DFT results

We ran PBEsol on tetragonal BaPbZr2O6 (P4/mmm) and found that its ρ_calc is 7.148 g/cm^3, its avg. NN distance r_NN is 2.251 Å, its lattice parameter a is 4.168 Å, its unit-cell edge length c is 8.330 Å and its mean distance between the zirconium site and the 6 closest atoms is 2.084 Å.
We ran r2SCAN+rVV10 on tetragonal Ta3SbO10 (P4mm) (remark: doubtful: it includes the strain energy of another functional's geometry) and found that its heat of formation is -2.51 eV atom⁻¹.
When tetragonal Ba3HfTi2O9 (P4mm) is calculated with PBE, the effective mass of electrons is 0.69 mₑ.
We ran PET-MAD-S 1.6 (machine-learned potential) on trigonal Cu2InGaO4 (P-3m1) ((10-10) in-plane biaxial strain of +2%) and found that its ΔE vs. the undeformed cell is 9.112 meV atom⁻¹ and its mean in-plane stress (negative in compression) is 5.865 GPa.